Calculated properties

r2SCAN ΔSCF on r2SCAN+rVV10 geometries gives a surface O atom (bonded to H and Zn, and to Al of the adsorbate; 0.7 Å above the adsorbate-free surface's top heavy atom) beside reacted AlMe3 (split into C2H6Al (on O) and CH3 (on Zn)) on hydroxylated w-ZnO(0001) with a bridging OH coverage of 5.6 nm⁻² (coverage 0.92 per nm²) (remark: its lab check passed, but had no case like this; the slab has an unscreened polarization field; the slab's own field lowers the top's lines by roughly 0.2 eV against the substrate's; other products may be lower) an O 1s binding energy (referenced to the vacuum level of the adsorbate-free surface, calibrated to one measured line) of 535.24 eV, a XPS chemical shift of O 1s from the substrate component of 1.96 eV and an initial-state O 1s chemical shift referenced to the substrate signal of 0.42 eV.
r²SCAN gives an O atom (bonded to 3 Ga; 2.95 Å from the defect) at an O vacancy holding one H (charge +1; as H on metal; the missing O was bonded to 3 Ga; nearest metals Ga at 1.8 Å, Ga at 1.8 Å, Ga at 3.3 Å, Ga at 3.4 Å and Ga at 3.4 Å) in amorphous In-Ga-Zn oxide (In:Ga:Zn = 1:3:2) (remark: such values missed their lab check; a learned potential made the glass) a C_Q (e²qQ/h) of ¹⁷O of 5.41 MHz and an asymmetry parameter of the nuclear quadrupole interaction of 0.33.
HSE06 gives tungsten incorporated on the zirconium sublattice in monoclinic zirconium oxide (charge +1, spin 1/2, about C1 symmetry, nucleus: O with 1 W at 2.09 Å and 3 Zr at 2.20 to 2.32 Å, 2.09 Å from the atom with the most spin) an oxygen-17 hyperfine interaction tensor eigenvalue closest to zero of 4.98 MHz, an intermediate-magnitude principal value of the ¹⁷O hyperfine tensor of 6.63 MHz, an oxygen-17 hyperfine interaction tensor eigenvalue farthest from zero of -11.4 MHz and a core contribution to the ¹⁷O Fermi contact term of 2.77 MHz.
RPBE//rev-vdW-DF2 predicts that the reaction Ni(iPr-amd)2* → Ni(CH3CH(CH3)NC(CH2)NCH(CH3)CH3)(iPr-amd)* + H* on Ni/Si-terminated NiSi(111) precovered with 3.9 I per nm² (1.54 nm² cell, iPr-amd: N,N'-diisopropylacetamidinate) (remark: the barrier may be too high, as the path starts above the reactants' lowest state; it binds differently on the clean surface) has a ΔE$_{TS}$ relative to the clean surface (gas-phase reference for both) of 1.11 eV.
r²SCAN gives polar orthorhombic (Pca21) ZrO2 with Be on 3.12% of the cation sites and compensating vacancies on 1.56% of the O sites ((111) film at -2% biaxial strain, one quasi-random Zr31BeO63 cell, uniform polarization reversal through the tetragonal structure) (remark: not checked against measurements) a barrier height for polarization switching of 20.7 meV per formula unit, an E$_{reversed}$ − E$_{initial}$ (dopants fixed in place) of -4.0 meV per formula unit and a half of the polarisation reversal 2P_s along the c-axis of 50.6 μC cm⁻².
PBEsol on HSE06 geometries gives a germanium-vacancy complex in cubic diamond (carbon) (charge 0, spin 1, about D3d symmetry) a total spin population on the C atoms of 1.97 electrons and a total spin population on the Ge atoms of 0.03 electrons.
r²SCAN predicts that the Al_Rh + H_i defect complex in cubic metallic rhodium in Fm-3m (108-site supercell, 4.25 Å apart, sharing 1 host neighbour, H beside 6 Rh) has a minimum H-Rh distance of 1.94 Å.
r2SCAN+rVV10 gives the reaction Y-O + NH3 → Y-NH2 + H-O of one molecule with one Y-O bond in a-Y$_2$O$_3$ (at one 2.16 Å bond picked as typical, with the attacked Y bonded to 6 O, and the leaving O to 4 Y at angles of 87°, 100° and 105° to the bond) (remark: this method missed its lab check on reaction energies; a learned potential made the glass; other bonds change too; the search is unsure in glasses with a metal; the attacked bond doesn't fully break; includes a lasting rearrangement of the glass; includes a settling of the glass itself) a net reaction energy E$_{rxn}$ (reference: molecule in vacuum and empty glass matrix, negative values favorable) of 0.66 eV.
r²SCAN gives an In atom (bonded to 5 O; 3.63 Å from the defect) at interstitial H (charge +1; as a hydroxyl; nearest metals In at 2.5 Å, Zn at 2.5 Å, Zn at 2.5 Å, Ga at 2.8 Å and Zn at 3.1 Å) in amorphous InGaZnO4 (remark: such values missed their lab check, which had only other elements; a learned potential made the glass) a C_Q (e²qQ/h) of ¹¹⁵In of -182 MHz and an asymmetry parameter of the nuclear quadrupole interaction of 0.55.
r²SCAN gives Si on Mo's site in MoSi2 in I4/mmm a relaxation volume in a 300-site supercell of 2.8 Å³ and a Bader net charge of the silicon atom in the antisite defect of -0.02 e.
HSE06 predicts that the complex formed by a missing aluminum atom and nitrogen incorporated on the oxygen sublattice in theta-aluminium oxide (charge -2, spin 1, on the Al site with 4 O at a mean 1.77 Å and the O site with 3 Al at a mean 1.83 Å, about Cs symmetry, nucleus: O with 4 Al at 1.81 to 2.09 Å, 2.44 Å from the atom with the most spin) has a ¹⁷O hyperfine coupling (A$_{xx}$ + A$_{yy}$ + A$_{zz}$)/3 of -23.6 MHz, a ¹⁷O anisotropic hfi parameter (A∥ − a)/2 of -6.22 MHz, an electric quadrupole interaction constant eQV_zz/h of O-17 of -1.42 MHz, a nuclear quadrupole coupling asymmetry η of 0.03, a Voronoi spin population of the atom of 0.072 electrons and a net s-electron spin within the atom's projector augmented-wave sphere of 0.006 electrons.
PBEsol on r2SCAN geometries gives an extra Pt atom in amorphous Ta4N5 (relaxed from the largest voids, mean over sites) (remark: not checked against measurements; a learned potential made the glass; an estimate, as the glass settled further at some sites) an E$_{sol}$ vs. bulk Pt of 0.20 eV.
r²SCAN gives a Ga atom (bonded to 4 O; to 5 O without the defect; 1.85 Å from the defect) at an O vacancy (charge 0; the missing O was bonded to 2 Ga and 2 Zn; nearest metals Zn at 1.6 Å, Zn at 1.6 Å, Ga at 1.9 Å, Ga at 2.5 Å and Ga at 3.5 Å) in amorphous Ga-Zn oxide (Ga:Zn = 2:1) (remark: such values missed their lab check; a learned potential made the glass) a C_Q (e²qQ/h) of ⁷¹Ga of -27.7 MHz and an asymmetry parameter of the nuclear quadrupole interaction of 0.70.
LDA predicts that polar orthorhombic (Pca21) Hf0.5Zr0.5O2 with La on 6.25% of the cation sites and W on 3.12% of the cation sites (stress-free, one quasi-random Zr15Hf14La2WO64 cell, single domain, axis 1 the long one and 3 along the polarization as counted from fluorite) (remark: not checked against measurements) has a piezoelectric coefficient e$_{33}$ of -1.79 C m⁻², a piezoelectric coefficient e$_{31}$ of -1.51 C m⁻², a piezoelectric coefficient e$_{32}$ of -1.51 C m⁻², a piezoelectric coefficient e$_{15}$ of -0.18 C m⁻² and a piezoelectric coefficient e$_{24}$ of 0.75 C m⁻².
RPBE ΔSCF on r2SCAN+rVV10 geometries gives a surface Ti atom (bonded to 8 Si, and to Cl of the adsorbate; 0.1 Å above the adsorbate-free surface's top heavy atom; one of 2 alike) beside reacted MoOCl4 (split into Cl2Mo (on Si and Ti), O (on Si and Ti) and 2 × Cl (on Ti)) on bare C54-TiSi2(001) (coverage 0.64 per nm²) (remark: its lab check passed, but had no case like this; the thin slab distorts; the surface is metastable, as it has a lower form; other products may be lower) a XPS chemical shift of Ti 2p3/2 from the substrate component of 0.82 eV.
r2SCAN+rVV10 predicts that the ligand transfer O* + BBr3 → O-BBr2* + Br*, which hands Br to a top Mg atom (originally bonded to 5 O) on clean MgO(100) slab (1.41 nm² cell) (remark: not checked against measurements; the ligand ends on another atom) has a reaction energy referenced to the separated reactants of -1.70 eV.
rev-vdW-DF2//r2SCAN+rVV10 gives the etch step (*Si)2(*SiBr)SiBr + F(g) → (*Si)2SiBrF + *SiBr• (F• breaking the Si-Si dimer bond) on (2×1) Si(100) with Br on every dimer atom, one each (1.18 nm² cell) (remark: r2SCAN+rVV10 missed its lab check on barriers; a barrierless path may exist; a lower path may exist; its electronic state is in doubt; other bonds change too; semilocal DFT tends to lower or remove radicals' barriers; the etchant has already bound at the start; the path was followed in a higher electronic state; the saddle may be that of another motion) an E$_a$ from the initial state of the path of 0.31 eV and an energy of the TS referenced to the separated reactants of -3.03 eV.
r2SCAN+rVV10 predicts that single Sr atom on freestanding 1H-phase MoS$_2$ monolayer with both S atoms removed from each of two neighbouring columns (at the transition state for passing through) has an absolute out-of-plane displacement from the sheet mid-plane of 0.00 Å, a Bader charge on the Sr atom of 1.23 e, a Hirshfeld spin population of Sr, N↑ − N↓ of 0.10 μB, a net spin moment of 2 μB, a shortest Sr-Mo distance of 2.42 Å and a shortest Sr-S distance of 2.94 Å.
r²SCAN gives an O atom (bonded to 3 In and 1 Ga; 3.12 Å from the defect) at interstitial H (charge +1; as a hydroxyl; nearest metals In at 2.3 Å, Ga at 2.4 Å, Ga at 2.7 Å, In at 3.0 Å and In at 3.2 Å) in amorphous In-Ga oxide (In:Ga = 2:1) (remark: such values missed their lab check; a learned potential made the glass; the sign means little, as η is near 1) a C_Q (e²qQ/h) of ¹⁷O of 2.30 MHz and an asymmetry parameter of the nuclear quadrupole interaction of 0.95.
HSE06-D3(BJ)//r2SCAN+rVV10 gives the reaction Hf* + 4 F* + 3 iPrOH(g) → Hf vacancy + HfF(OiPr)3(g) + 3 HF(g) at a top Hf atom (originally bonded to 6 F) on HfF4(100) (1.52 nm² cell) (remark: r2SCAN+rVV10 missed its lab check on which materials etch) an overall energy of reaction per atom etched of 4.26 eV.
r2SCAN+rVV10 gives a freestanding (111)-oriented monoclinic Hf$_{0.5}$Zr$_{0.5}$O$_2$ (P21/c) thin film with a thickness of 6 cation layers (Hf and Zr in alternate planes, bare, doped with 2 La for Hf and 1 O vacancy per 49 Å² cell, dopants in the middle layers) (remark: not checked against measurements) a dopant-induced mean bond-vector change of cation layer 1 (counted from each surface and averaged over both faces) of 0.10 Å, a dopant-induced mean bond-vector change of cation layer 2 (counted from each surface and averaged over both faces) of 0.19 Å and a dopant-induced mean bond-vector change of cation layer 3 (counted from each surface and averaged over both faces) of 0.46 Å.
DD-PBE0 on HSE06 geometries predicts that La on Hf's site next to W on Hf's site in monoclinic HfO2 in P21/c (charge +2, spin 1/2, about C1 symmetry, nucleus: La with 7 O at 2.30 to 2.42 Å, part of the defect, 4.38 Å from the atom with the most spin) has a Voronoi spin population of the atom of 0.022 electrons.
DD-PBE0 on HSE06 geometries predicts that the complex formed by magnesium incorporated on the silicon sublattice and beryllium incorporated on the silicon sublattice in 4H-carborundum (4H polytype, charge -1, spin 1/2, on the hexagonal site of Si and the hexagonal site of Si, about C1 symmetry) (remark: may be spin-contaminated) has a total spin population on the Be atoms of -0.01 electrons, a total spin population on the C atoms of 0.92 electrons, a total spin population on the Mg atoms of 0.07 electrons and a total spin population on the Si atoms of 0.03 electrons.
r²SCAN gives an O atom (bonded to 4 Zn at 1.92 to 2.03 Å) in amorphous Ga-Zn-O with Ga:Zn = 1:5 (defect-free, quenched sample 3) (remark: such values missed their lab check; a learned potential made the glass) a C_Q (e²qQ/h) of ¹⁷O of 1.66 MHz and an asymmetry parameter of the nuclear quadrupole interaction of 0.65.
r2SCAN-D4/SMD//B3LYP-D4 predicts that Si(SiH$_3$)$_3$-Cl + OH⁻ (Si-Cl cleavage in water, cluster model of halogen-etched Si) (4 further explicit waters, etchant at 1 mol/L, associative path) (remark: this method missed its lab check; the change with temperature is unreliable; rough, as its top isn't a saddle) has a decadic logarithm of the Eyring–Polanyi rate per bond in s⁻¹ at 80 °C with etchant at 1 mol dm⁻³ of 6.9.
rev-vdW-DF2//r2SCAN+rVV10 gives the reaction HBr(g) → HBr(surface, split or whole) on otherwise clean (10-10) surface of β-Si$_3$N$_4$ at an adsorbed HBr coverage of 6.8 nm⁻² (1.32 nm² cell) (remark: not checked against measurements; a rebuilt layer, which a real surface needn't reach) an integral reaction energy at this coverage, averaged from zero coverage of -2.47 eV and an average reaction energy from 4.5 per nm² to this coverage of -0.56 eV.
ωB97M-V/SMD//B3LYP-D4 gives HO$_2$⁻-induced Ta–O scission in TaO(OH)$_2$-OTaO(OH)$_2$ (a cluster mimicking Ta$_2$O$_5$) in aqueous medium via a pathway that preserves the reagent's O–O bond (3 further explicit waters, etchant at 1 mol/L, a path on which the metal first binds the new group) (remark: this method missed its lab check; includes the metal's uptake of water; the metal may hold too few waters; forms with a further bridge, which can be much lower, were left out) a ΔG of the reactant complex vs. separated reactants (25 °C) of -125.6 kJ mol⁻¹, a Gibbs free energy change at 25 °C from the separated reactants to transition state 1 (Ta-O bond-forming step) of -119.9 kJ mol⁻¹, a Gibbs free energy of the first intermediate (bond intact, new non-water ligand on the metal) relative to the separated reactants at 25 °C of -134.0 kJ mol⁻¹, a G$_{rel}$ of the 2nd TS (H transfer, 25 °C, reference: reactants at infinite separation) of -127.1 kJ mol⁻¹, a second-intermediate free energy referenced to the free reactants (bond not yet broken, entering group other than water bonded to the metal, 25 °C) of -157.9 kJ mol⁻¹ and a G(INT3) − G(separated reactants) at 25 °C with the bond intact and a new non-water group bound to the metal of -175.8 kJ mol⁻¹.
r²SCAN predicts that a Zn atom (bonded to 4 O; 3.21 Å from the defect) at an O vacancy (charge 0; the missing O was bonded to 2 In and 1 Zn; nearest metals In at 1.9 Å, Zn at 2.3 Å, Zn at 2.6 Å, In at 2.7 Å and Zn at 3.2 Å) in amorphous In-Ga-Zn oxide (In:Ga:Zn = 2:1:2) (remark: not checked against measurements; a learned potential made the glass; it may ionize in a larger cell; with the core hole its sign may differ) has an initial-state Zn 1s binding energy relative to the average for zinc in the defect-free film of 0.16 eV and a Zn 1s binding energy shift without final-state effects, relative to the same atom in the absence of the defect of 0.01 eV.
r2SCAN ΔSCF on r2SCAN+rVV10 geometries gives a Cl atom (bonded to Hf, and to Si of the surface; Cl-Hf 2.69 Å, Cl-surface Si 2.26 Å) of intact adsorbed HfCp2Cl2 on amorphous SiO$_2$ after drying, with 1.4 free OH/nm² and exposed, strained Si centers (coverage 0.69 per nm²) (remark: not checked against measurements; one small patch, and a learned potential made the glass; the surface is metastable, as it has a lower form) a core-level Cl 2p3/2 binding-energy shift (relative to Cl bonded to Hf in gaseous HfCp2Cl2) of 1.40 eV, an initial-state part of the Cl 2p3/2 shift (relative to Cl bonded to Hf in gaseous HfCp2Cl2) of 2.08 eV and a final-state (screening) part of the Cl 2p3/2 shift (relative to Cl bonded to Hf in gaseous HfCp2Cl2) of -0.68 eV.
CCSD(T) with a fixed core hole on r2SCAN+rVV10 geometries predicts that an F atom (bonded to Al; one of 3 alike) of gaseous aluminium trifluoride (AlF3) (isolated molecule) (remark: its lab check passed, but lacked some of these elements) has a F 1s BE shift (reference: F attached to H in HF vapor) of -1.15 eV.
r2SCAN-D4//ωB97X-D3(BJ) predicts that the entrance-channel complex of the gas-phase NiCl$_2$ + SiH$_2$Cl$_2$ → NiH(SiHCl$_2$)Cl$_2$ oxidative addition (triplet) (remark: not checked against measurements) has a ΔH(298 K) relative to separated reactants of -38.7 kJ mol⁻¹.
HSE06 on r2SCAN+rVV10 geometries gives HfS$_2$ (P-3m1) with 2.08% of the S sites occupied by Br (6.2×10²⁰ cm⁻³) (bulk layered crystal, periodic array of neutral dopants, at the undoped r2SCAN+rVV10 lattice, no spin-orbit coupling) (remark: not checked against measurements) an electron–dopant scattering potential (rms matrix element × cell volume) for states 1.00 Å⁻¹ apart and 0.00 eV from the band edge of 45 eV Å³.